{"compound": "orthorhombic TiWAs2", "space_group": "Imm2", "method": "DFT-r2SCAN", "remark": "metallic, and in good metals electrons carry most of the heat", "K/G": 1.76, "compressional wave velocity [km/s]": 5.57, "shear sound velocity [km/s]": 3.17, "average speed of sound [km/s]": 3.52, "Debye temperature TD [K]": 413, "minimum lattice contribution to the thermal conductivity [W/m-K]": 1.0}
{"compound": "HgCrO4", "space_group": "P21/c", "method": "DFT-r2SCAN", "K/G": 1.90, "compressional wave velocity [km/s]": 2.82, "shear sound velocity [km/s]": 1.57, "average speed of sound [km/s]": 1.75, "Debye temperature TD [K]": 213, "minimum lattice contribution to the thermal conductivity [W/m-K]": 0.56}
{"compound": "monoclinic C7H3CdNO4", "space_group": "P2_1/c", "method": "r²SCAN+rVV10", "K/G": 2.11, "compressional wave velocity [km/s]": 3.99, "shear sound velocity [km/s]": 2.15, "average speed of sound [km/s]": 2.40, "Debye temperature TD [K]": 328, "minimum lattice contribution to the thermal conductivity [W/m-K]": 0.97}
{"compound": "tetragonal Ca2PdIn8", "space_group": "P4/mmm", "method": "DFT-r2SCAN", "remark": "metallic, and in good metals electrons carry most of the heat", "K/G": 1.97, "compressional wave velocity [km/s]": 3.55, "shear sound velocity [km/s]": 1.96, "average speed of sound [km/s]": 2.18, "Debye temperature TD [K]": 224, "minimum lattice contribution to the thermal conductivity [W/m-K]": 0.49}